Computed values

cubic Cr$_5$V$_3$ in Im-3m, neutral vanadium-on-Cr antisite defect (next to 2 Cr and 6 V), cell size N$_{atoms}$ = 32
functional: PBEsol
electronic DOS in a window of about ±0.4 eV centered on the Fermi energy: 0.803 states/eV per atom

monoclinic Pt$_3$Ba$_2$ in C2/c, neutral Pt vacancy defect (site 1 of 2), in the barium-rich limit, using a cell of 30 atoms
functional: PET-OMAD-S (machine-learned potential)
formation energy: 0.5 eV

Fe5CoPtNi5 in Cm
functional: MACE-MPA-0 (machine-learned potential)
K$_0$: 189 GPa

orthorhombic NbMg$_2$Sb$_3$ in Cmcm
functional: r²SCAN
589 nm reflectivity: 51.12 %
absorption index k at 589 nm: 2.923
refractive index at 193 nm: 1.232
absorption index k at 193 nm: 2.211

HoRu2Si2 (holmium ruthenium silicide) in I4/mmm
functional: optPBE-vdW
electronic DOS in a window of about ±0.2 eV centered on the Fermi energy: 1.053 states/eV per atom
near-E$_F$ spin polarization: -49.82 %
maximum local spin moment: 3.592 μB
measured: ordered moment 9.25 μB (for Ho)

orthorhombic BiNi$_2$ZrSc$_4$ in Fmmm, Mg dopant on a Bi site, 1 out of 4
functional: HSE06
substitution energy: 2.2 eV

DyTaO4 in P2/c
functional: HSE06
remark: not the ground state
total magnetic moment per atom: 0.8 μ_B/atom

tetragonal V$_2$InYO$_8$ in I-4m2
functional: PET-MAD-S 1.6 (machine-learned potential)
mean atomic volume: 13 Å3/atom

monoclinic Al$_2$Ga$_4$Ca$_3$ in C2/m, neutral Al-on-Ca antisite defect (12-fold site), cell size N$_{atoms}$ = 27
functional: HSE06
electronic DOS in a window of about ±0.4 eV centered on the Fermi energy: 0.320 states/eV per atom

orthorhombic AgRuO$_3$ in Pmmm, neutral Ag vacancy defect, cell size N$_{atoms}$ = 30
functional: r²SCAN
electronic DOS in a window of about ±0.4 eV centered on the Fermi energy: 0.540 states/eV per atom

tetragonal ZnAg$_2$Cl$_4$ in I-4, Se dopant on a Cl site, 12.5% Se doping
functional: PBEsol+D3
remark: doubtful: the cells may differ in a second way, such as a distortion that only some of them made, so their differences needn't come from the stated change
maximum local spin moment: 0.273 μB

ordered In0.5Ga0.25Al0.25Te(100) surface in I-42m, No. 121, 8.3 Å thick
functional: r²SCAN
theoretical lowest direct bandgap: 0.824 eV

tetragonal MnMg$_4$STe$_4$ (1 0 0) surface in I-4, slab thickness = 4.9 Å
functional: r²SCAN
conduction band minimum below the vacuum level: 4.0 eV

cubic FeCrSi in F-43m
functional: OFR2
theoretical E$_{gap}$ (HOMO-LUMO): 0.000 eV

Ag2TeS3 in Cc
functional: MS1
effective mass of electrons: 0.51 m_0

cubic FeRuTiGe in F-43m, Tl dopant on a Ge site, 1 out of 8
functional: LDA
remark: doubtful: it includes the strain energy of another functional's geometry
substitution energy: 2.7 eV

hexagonal ZnLaSi (11-20) surface in P6$_3$/mmc, slab thickness = 4.2 Å
functional: r2SCAN+rVV10
electronic DOS in a window of about ±0.2 eV centered on the Fermi energy: 0.987 states/eV per atom

monoclinic Cu$_7$Pt$_3$ in C2/m
functional: MEAM (force field)
K$_0$: 165 GPa

rhombohedral NiPtBa$_2$ in R3m, neutral Ba vacancy defect (site 2 of 2), cell size N$_{atoms}$ = 28
functional: r²SCAN
avg. 1NN radial relaxation around the defect (+ outward, − inward): 0.023 Å
largest host-atom relaxation distance: 0.088 Å

RuCu2O5 in C2/m, neutral Ru-on-Cu antisite (4-fold site), 32-atom cell
functional: HSE06
electronic DOS in a window of about ±0.4 eV centered on the Fermi energy: 0.307 states/eV per atom

cubic MnZrSr$_2$O$_6$ in Fm-3m
functional: r2SCANh
remark: not the ground state
theoretical width of the largest electronic gap close to E$_F$: 3.149 eV
theoretical E$_{gap}$ (HOMO-LUMO): 3.149 eV
maximum local spin moment: 2.659 μB

tetragonal PtIr$_3$ in P4/mmm, neutral Pt vacancy defect, in the iridium-rich limit, using a cell of 48 atoms
functional: PET-MAD-S 1.6 (machine-learned potential)
formation energy: 1.5 eV

SrCaHgP2 in Cmc21, Y substituting for Sr, 1 in 6
functional: PBEsol
theoretical width of the largest electronic gap close to E$_F$: 0.474 eV
theoretical E$_{gap}$ (HOMO-LUMO): 0.000 eV

trigonal Bi$_2$La$_3$S (11-20) surface in P-3m1, slab thickness = 8.9 Å
functional: SCAN+rVV10
theoretical bandgap: 0.0 eV

Sn$_2$Se$_3$S, 2D sheet
functional: HSE06@PBE
conduction band minimum below the vacuum level: 5.1 eV

Y3Sc2InN6 in Cmmm
functional: HSE06
mean atomic volume: 13 Å3/atom

monoclinic Ba$_2$P$_7$I in P2$_1$/m, Se dopant on a P site (site 5 of 5), 1 out of 28
functional: PBEsol+D3(BJ)
theoretical E$_{gap}$ (HOMO-LUMO): 0.184 eV

tetragonal Mg$_2$SSe in I-42d, I dopant on a S site, 25% I doping
functional: r²SCAN
cell spin magnetic moment: 1 μB
maximum local spin moment: 0.055 μB

RhAl3 in P63/mmc, (0001) surface, 15.5 Å film
functional: r²SCAN
⟨d$_{NN}$⟩: 2.504 Å
geometric slab thickness excluding atomic radii: 14.17 Å
shortest interatomic distance d$_{min}$: 2.457 Å

hexagonal Al$_3$Pd$_2$RhZr$_3$ in P-62m
functional: PBEsol
elastic modulus C$_{33}$: 147.0 GPa
elastic modulus C$_{44}$: 74.62 GPa
Hill-averaged Poisson ratio: 0.394
longitudinal sound velocity v$_l$ (polycrystalline): 5.210 km/s
speed of sound (shear waves, polycrystal): 2.183 km/s
θ$_D$^el: 284.6 K

cubic Co$_6$Zr$_2$B in Fm-3m, neutral B vacancy defect, cell size N$_{atoms}$ = 36
functional: PBEsol+DMFT
maximum long-time d-shell magnetic moment in the paramagnetic phase: 0.381 μB
largest instantaneous d-shell magnetic moment: 1.470 μB

monoclinic Zn$_4$CdMg$_3$S$_8$ in Cm, Sb dopant on a Mg site (site 2 of 3), 1 out of 6
functional: r2SCAN+D3(BJ)
theoretical width of the largest electronic gap close to E$_F$: 0.606 eV
theoretical E$_{gap}$ (HOMO-LUMO): 0.265 eV